Computed values

compound	method	remark	energy splitting to the next level [meV]
Ga-doped Si (5×10¹⁶ cm⁻³) under a strain of +0.6%	VASP (r2SCAN)	the next with an even envelope	30.4